Computed values

According to PBEsol, Zr₂AuAg (space group #123) (remark: without LO-TO splitting) has a top zone-centre optical mode of 170 cm^-1.